- Ru(C<sub>2</sub>H<sub>4</sub>)Cl<sub>3</sub>* on Ru(0001): rev-vdW-DF2 (remark: some starts fell apart, so it may be short-lived) sum of net atomic Bader charges over the adsorbate -1.23 e, work function change upon adsorption at one adsorbate per 1.02 nm² -0.51 eV, harmonic ν<sub>max</sub> of the adsorbate 2964 cm⁻¹
- SiCl2SiCl3 adsorbed on Si-terminated CoSi2(111) precovered with 2.0 Co(Cp) per nm², 1.49 nm² cell: rev-vdW-DF2 sum of net atomic Bader charges over the adsorbate -0.45 e, ΔWF on adsorption 0.87 eV, harmonic ν<sub>max</sub> of the adsorbate 533 cm⁻¹
- Mo(CO)6 over Mo(110) half covered by a (2×1) O adlayer in threefold hollows, coverage 0.89 per nm², intact: r2SCAN+rVV10 (remark: at best metastable, as a reacted form is lower in r2SCAN+rVV10) adsorbate charge state from Bader charge analysis (net charge, electron gain negative) -1.08 e, adsorbate-induced work-function shift, Δφ 0.04 eV
- adsorbed NH<sub>2</sub>NH on Ir(111) with preadsorbed NH at 7.8 per nm², A = 1.03 nm²: rev-vdW-DF2 (remark: the layer rearranges into a higher form than its reference, and a lower one may exist) sum of net atomic Bader charges over the adsorbate -0.25 e, ΔWF on adsorption -0.30 eV, harmonic ν<sub>max</sub> of the adsorbate 3373 cm⁻¹
- atomic Ru adsorbed on Ru/Si-terminated CsCl-type RuSi(110): rev-vdW-DF2 sum of net atomic Bader charges over the adsorbate -0.67 e, work function change upon adsorption at one adsorbate per 0.97 nm² -0.33 eV, harmonic ν<sub>max</sub> of the adsorbate 189 cm⁻¹
- CHC adsorbed on Si-terminated NiSi2(111): rev-vdW-DF2 sum of net atomic Bader charges over the adsorbate -1.50 e, work function change upon adsorption at one adsorbate per 1.15 nm² -0.08 eV, harmonic ν<sub>max</sub> of the adsorbate 3038 cm⁻¹
- Ti(OiPr)4 adsorbed on bare anatase TiO2(101), coverage 0.52 per nm², intact: r2SCAN+rVV10 (remark: at best metastable, as a reacted form is lower in r2SCAN+rVV10) adsorbate charge state from Bader charge analysis (net charge, electron gain negative) 0.18 e, vacuum-level change caused by the adsorbate -0.82 eV
- clean NiSi(010) with adsorbed H<sub>2</sub>Se, face indexed in Pnma with b the shortest axis, intact molecule, surface coverage 0.89 nm^-2: r2SCAN+rVV10 (remark: the thin slab distorts; the surface is metastable, as it has a lower form; at best metastable, as a reacted form is lower in r2SCAN+rVV10) adsorbate charge state from Bader charge analysis (net charge, electron gain negative) 0.10 e, adsorbate-induced work-function shift, Δφ -0.45 eV
- MoO(OH)/t-MoSi<sub>2</sub>(112) (Si-terminated): rev-vdW-DF2 (remark: some starts fell apart, so it may be short-lived) sum of net atomic Bader charges over the adsorbate -0.75 e, work function change upon adsorption at one adsorbate per 1.24 nm² 0.12 eV, harmonic ν<sub>max</sub> of the adsorbate 3682 cm⁻¹
- Hf(NMe2)4 adsorbed on TiN(111), with a full layer of NH in the places of the next N, intact molecule, surface coverage 0.68 nm^-2: r2SCAN+rVV10 (remark: an idealized termination) adsorbate charge state from Bader charge analysis (net charge, electron gain negative) 0.02 e, adsorbate-induced work-function shift, Δφ 0.03 eV
- Si2H6 adsorbed on α-cristobalite SiO2(101) with 4.9 Si-CH3 per nm², coverage 0.61 per nm², intact: r2SCAN+rVV10 (remark: some Bader basins are ill defined) adsorbate charge state from Bader charge analysis (net charge, electron gain negative) 0.02 e
- GaMe3 adsorbed on Si(100)-(2×1), with one F on each dimer atom, coverage 0.85 per nm², intact: r2SCAN+rVV10 (remark: at best metastable, as a reacted form is lower in r2SCAN+rVV10) adsorbate charge state from Bader charge analysis (net charge, electron gain negative) 0.06 e, vacuum-level change caused by the adsorbate -0.14 eV